* Co$_{3}$Ni (P6$_{3}$/mmc): r2SCAN meta-GGA largest local moment 1.94 Bohr magnetons, magnetization 1.67 T, magnitude of the spin polarization at the Fermi level 48 %, energy by which FM order is favored over the best competing order 122 meV per magnetic atom
* Ca16Zr6TiSn9N32 (C2/m), carriers: electrons: HSE06 with spin-orbit coupling where it matters, over all directions electron effective mass m* 0.46 m_e
* Sc8O7N (Fm-3m): anisotropic Eliashberg theory in r2SCAN anisotropic Eliashberg T$_{c}$ (r2SCAN) 4.0 K
* GeNi$_{6}$O$_{8}$ (Fm-3m): r2SCAN+U+rVV10 largest local moment 1.66 Bohr magnetons, magnetization 0.00 T, energy by which FM order is favored over the best competing order -102 meV per magnetic atom
* AsRh$_{2}$ (Fm-3m): r2SCAN meta-GGA r2SCAN square-wire resistivity ρ (w = 8 nm, T = 300 K) 17.9 uOhm cm
* Hf(CN2)2 (Pbcn): r2SCAN meta-GGA m*$_{DOS}$,e 1.22 m_e, DOS effective mass m$_{d}$* for holes 1.71 m_e, minimum energy separation to the next conduction band for states near the CBM 0.14 eV, minimum directional electron effective mass 0.60 m_e, electron effective mass in the heaviest direction 2.45 m_e, energy of the lowest opposite-spin conduction state above the conduction band minimum 0.00 eV
* CaSe2 (Pa-3), (100) surface: r2SCAN meta-GGA γ$_{surf}$ 0.38 J m⁻²
* Zr3GeO8 (I-42m): HSE06 hybrid DFT formation enthalpy -3.12 eV atom⁻¹
* (0001) Al$_{8}$B$_{26}$Ti$_{5}$ surface (P6/mmm): r2SCAN meta-GGA γ$_{surf}$ 1.05 J m⁻²
* ReRuAl (P4mm): DFT (PBEsol) calculated bandgap 0.00 eV
* AlLiN$_{8}$Si$_{3}$W$_{2}$ (Pmma): HSE06 hybrid DFT calculated minimum direct band gap 2.72 eV, calculated fundamental gap including spin–orbit effects 2.60 eV
* Mn2Fe3Ni3 (R3m): r2SCAN meta-GGA largest local moment 3.67 Bohr magnetons, magnetization 2.29 T, magnitude of the spin polarization at the Fermi level 68 %, energy by which FM order is favored over the best competing order 50 meV per magnetic atom